Calculated properties

Within r2SCAN with semicore states, an O atom (bonded to 1 In, 1 Ga and 2 Zn at 1.80 to 2.30 Å) in low-density a-InGaZnO₄ (ρ = 5.24 g/cm³) (defect-free, quenched sample 6) (remark: such values missed their lab check; a learned potential made the glass) is found to have a quadrupole coupling C_Q of ¹⁷O of 3.67 MHz.